Simulation summary

Within DFT-r2SCAN, tetragonal Pd<sub>4</sub>Se [#114] is found to have a density of states within about 0.2 eV of the Fermi energy of 0.459 states/eV per atom.